First-principles data

r2SCAN meta-GGA predicts that podlesnoite (BaCa2(CO3)2F2) (at T = 300 K) has a median free path (heat carriers) of 12 nm, a median speed (heat carriers) of 2.7 km/s and a median lifetime (heat carriers) of 4.5 ps.